DFT results

Q: What does DFT-r2SCAN give for Y2NiIr(110) surface [Fm-3m] (treated as non-magnetic)?
A: The surface energy γ is 1.29 J m-2.

Q: What does DFT-r2SCAN give for the (001) surface of Ba2YO3F [P4/nmm]?
A: The surface energy γ is 0.40 J m-2.

Task: estimate the DFT-r2SCAN result for NaHf3P4(01-18) surface [R-3m].
Answer: surface energy γ 0.77 J m-2

Task: estimate the DFT-r2SCAN result for Rh2CdGe(102) surface [P4/mmm].
Answer: surface energy γ 1.28 J m-2